Calculated properties

According to DFT (PBEsol), CoPt3Ni2 (Cmmm) has a unit-cell parameter a of 3.775 Å, a lattice parameter b of 11.36 Å, a lattice parameter c of 7.213 Å, a calculated density of 16.36 g/cm^3, a mean nearest-neighbour distance of 2.592 Å and a minimum interatomic distance of 2.576 Å. At the DFT (r2SCAN) level, Pd on the Ag site (PdAg) in Cu6AgPt (P4/mmm) (1-in-4 replacement) shows a unit-cell parameter a of 3.699 Å, a lattice parameter c of 7.391 Å, an average bond length at the dopant site (12 nearest neighbors) of 2.609 Å and a relative change in volume per atom of -0.541 %. According to DFT (r2SCAN), Pd5PtGeSi2 (Amm2) has a unit-cell parameter a of 3.608 Å, a lattice parameter b of 11.05 Å, a lattice parameter c of 6.610 Å, a calculated density of 10.79 g/cm^3, a mean nearest-neighbour distance of 2.455 Å and a minimum interatomic distance of 2.363 Å. According to DFT (r2SCAN), Bi on the Ge site (BiGe) (site 3 of 3) in ordered Ge0.1875Si0.8125 (Pmm2) (x_Bi = 16.7%) has a unit-cell parameter a of 3.906 Å, a lattice parameter b of 7.802 Å, a lattice parameter c of 11.01 Å, an average bond length at the dopant site (4 nearest neighbors) of 2.640 Å and a relative change in volume per atom of 1.838 %. According to DFT (r2SCAN), Hf on the Zr site (HfZr) (next to 12 Cr and 4 Zr) in AlCr8Zr3 (P3m1) (1-in-9 replacement) has a unit-cell parameter a of 4.983 Å, a lattice parameter c of 8.014 Å, an average bond length at the dopant site (16 nearest neighbors) of 2.954 Å and a relative change in volume per atom of -0.180 %. According to DFT (r2SCAN), Cr substituting for Cu (next to 4 Al and 4 Cu) in beta1-Cu3Al (Fm-3m) (1 in 24) has a unit-cell parameter a of 5.805 Å, an average bond length at the dopant site (8 nearest neighbors) of 2.582 Å and a relative change in volume per atom of 1.169 %. According to DFT (r2SCAN), Bi on the Cd site (BiCd) in ordered RbMg0.5Cd0.5F3 (P4/mmm) (1-in-4 replacement) has a unit-cell parameter a of 6.036 Å, a lattice parameter c of 4.365 Å, an average bond length at the dopant site (6 nearest neighbors) of 2.259 Å and a relative change in volume per atom of 4.520 %. At the DFT (r2SCAN) level, Fe on the Ru site (FeRu) (next to 6 Sc and 2 Sn) in SnRu3Sc2 (P-3m1) (1-in-18 replacement) shows a unit-cell parameter a of 4.558 Å, a lattice parameter c of 5.422 Å, an average bond length at the dopant site (8 nearest neighbors) of 2.820 Å and a relative change in volume per atom of 0.188 %. According to DFT (r2SCAN), Cl substituting for Te (site 3 of 6) in MgCd2Te3 (P3m1) (1 in 18) has a unit-cell parameter a of 4.624 Å, a lattice parameter c of 22.51 Å, an average bond length at the dopant site (4 nearest neighbors) of 2.818 Å and a relative change in volume per atom of -0.049 %. According to DFT (PBEsol), ZnSc3N2 (P6_3/mmc) has a unit-cell parameter a of 3.166 Å and a lattice parameter c of 19.34 Å. According to DFT (r2SCAN), ZnCd5S6 (P31m) has a unit-cell parameter a of 7.112 Å and a lattice parameter c of 6.688 Å. At the DFT (r2SCAN) level, S substituting for Se in BeAg2GeSe4 (I-4) (1 in 16) shows a unit-cell parameter a of 5.922 Å, a lattice parameter c of 10.40 Å, an average bond length at the dopant site (4 nearest neighbors) of 2.372 Å and a relative change in volume per atom of -0.919 %. At the DFT (r2SCAN) level, GaZn2Rh4Hf (P4/mmm) shows a unit-cell parameter a of 4.294 Å and a lattice parameter c of 6.159 Å. At the DFT (r2SCAN) level, Ti2GeO6 (P4_2/mnm) shows a unit-cell parameter a of 4.534 Å and a lattice parameter c of 8.806 Å. According to DFT (PBEsol), W on the Ti site (WTi) in Ga2Cu4MnTi (P4/mmm) (1-in-4 replacement) has a unit-cell parameter a of 4.196 Å, a lattice parameter c of 5.834 Å, an average bond length at the dopant site (14 nearest neighbors) of 2.740 Å and a relative change in volume per atom of 0.072 %. At the DFT (PBEsol) level, Cr on the Fe site (CrFe) in Fe2EuSi2 (I4/mmm) (1-in-10 replacement) shows a unit-cell parameter a of 3.938 Å, a lattice parameter c of 9.800 Å, an average bond length at the dopant site (4 nearest neighbors) of 2.340 Å and a relative change in volume per atom of 0.975 %.